Calculated properties

B2Co3Ni in Fmm2 was studied in RPA@PBEsol (remark: doubtful: it includes the strain energy of another functional's geometry), where its ΔH_f equals -0.14 eV per atom. Within DFT-LDA, Hg3ZnS2Se2 in P3m1 (-0.5% uniaxial strain along [1-100]) is found to have an energy relative to the unstrained structure of 0.097 meV/atom and a σ (uniaxial, tension positive) of -0.210 GPa.